LDA predicts that the point defect S_As in cadmium diarsenide in I4122 (1 out of 16) has a calculated E_LUMO − E_HOMO of 0.000 eV.

PBE predicts that Se substituting for P (next to 6 Nb) in TaNb5As3P3 in C2 (1 in 9) has a calculated E_LUMO − E_HOMO of 0.000 eV.

HSE06 predicts that Sb substituting for Mo in WMoSe4 in P-1 (1 in 4) (remark: doubtful: the step to a band edge, which was taken from another method's bands, may not hold here) has a calculated E_LUMO − E_HOMO of 0.000 eV.

r2SCAN gives the point defect Ca_Rb in rubidium zinc arsenide RbZn4As3 in P4/mmm (1 out of 4) a calculated E_LUMO − E_HOMO of 0.000 eV.

r2SCAN+D3(BJ)-ATM predicts that the point defect Va_In× (site 1 of 2) in ordered In0.4Ga0.6Sb in P1 (30-atom simulation cell) (remark: doubtful: the moment doesn't fit the electron count, so bands are partly filled on this k-mesh) has a calculated E_LUMO − E_HOMO of 0.000 eV.

PBE gives N substituting for Ge in SiGe in P-6m2 (under +0.8% of biaxial strain in the (0001) plane, 1 in 18) a calculated E_LUMO − E_HOMO of 0.000 eV.

PBEsol predicts that the point defect C_N in lithium manganese nitride Li2MnN2 in P-3m1 (1 out of 18) has a calculated E_LUMO − E_HOMO of 0.000 eV.

PBEsol predicts that the point defect Ge_Ga in InGa2As2Sb in Cm ((001) biaxial strain ε∥ = -1% (ordered-cell indexing), 1 of 10 sublattice sites) has a calculated E_LUMO − E_HOMO of 0.000 eV.